First-principles data

## AlMe2Cl adsorbed on bare amorphous InGaZnO4, coverage 0.86 per nm², reacted: split into AlCH3Cl (on O) and CH3 (on O), 1 Al-C bond opened
ωB97M-V//r2SCAN+rVV10 results
remark: not checked against measurements; one small patch, and a learned potential made the glass; counts from the monomer, though the vapour can be largely dimers; other products may be lower
reaction energy for chemisorption from the gas, with reaction at the surface (negative = exothermic): -3.84 eV

## B at the hcp Ru Σ7(0001) twist boundary, interstitial, 0.75 solute atoms per nm²
LAK + Landauer transport results
remark: the same calculation in r2SCAN missed its lab check on pure metals' clean boundaries; the solute changed the boundary's structure; may not be converged
increase in resistance-area product over the clean boundary: -0.020 fΩ m²
resistance–area product (RA): 0.613 fΩ m²
average reflection probability R: 50.9 %
Landauer G/A: 0.8310 ×10¹⁵ S/m²

## first intermediate in the aqueous cleavage of the Ge-Si bond of Ge(SiH3)(OH)2-SiH3 (a cluster model of SiGe) by F⁻ with NH4⁺, 3 further explicit waters, etchant at 1 mol/L, its parts already together, associative path; at this point: adduct
B3LYP-D4/C-PCM results
Ge–Si distance to the leaving group: 2.393 Å
internuclear separation R(Ge–F) of the new bond: 2.194 Å
angle of the new bond relative to the bond to the leaving group: 81 degrees

## the aqueous equilibrium [Sn(NH3)2(H2O)2]²⁺ + NH3 ⇌ [Sn(NH3)3(H2O)2]²⁺
PBE0-D3(BJ)/SMD//B3LYP-D4 with no outer waters results
remark: the same calculation in ωB97M-V/SMD missed its lab check; the method's mean absolute error on like measurements is 8.8 log units
log stability constant (log₁₀ K) at 25 °C: 3.9

## Ga dangling bond (two As and one O neighbours) near the interface of Al2O3 on Ga-terminated GaAs(001), 0.8 Å into the GaAs from interface 1, the upper cation-terminated (001) face of GaAs against Al2O3, total charge 0, reaction: Ga• + H2O → Ga-OH + H
RPBE results
remark: one path at one site in one model; the released atom ends up bonded, not free; an end point may not be fully relaxed; the path dips below its start; not checked against measurements
initial-state energy relative to the isolated neutral dangling bond and gas-phase H2O: 0.71 eV

## monoclinic HfO2 (P21/c), vacancy of O, charge -2, spin 1, on the O site with 4 Hf at a mean 2.20 Å, about C1 symmetry, nucleus: Hf with 6 O at 2.09 to 2.25 Å, 3.25 Å from the atom with the most spin
DFT-HSE06 results
remark: hardly checked against measurements for such a metal; the ground state is unsure; the orbital term is left out, and may be large; the isotropic part lacks core polarization
A_iso(¹⁷⁷Hf): -5.85 MHz
b(¹⁷⁷Hf) in A∥ = a + 2b: 3.26 MHz

## amorphous mixed oxide of indium, gallium and zinc in the atomic proportions 2:2:1, O atom (bonded to 1 In, 2 Ga and 1 Zn at 1.88 to 2.14 Å), defect-free, quenched sample 1
DFT-r2SCAN results
remark: such values missed their lab check; a learned potential made the glass
¹⁷O NMR quadrupolar coupling parameter C_Q: 1.96 MHz
asymmetry ηQ of the quadrupole coupling tensor: 0.84

## LaCl3(10-10), reaction La* + 3 Cl* + 3 H2(g) → La vacancy + LaH3(g) + 3 HCl(g) at a top La atom (originally bonded to 8 Cl), 1.96 nm² cell
HSE06-D3(BJ)//r2SCAN+rVV10 results
remark: r2SCAN+rVV10 missed its lab check on which materials etch
overall reaction energy, normalized per atom removed: 12.28 eV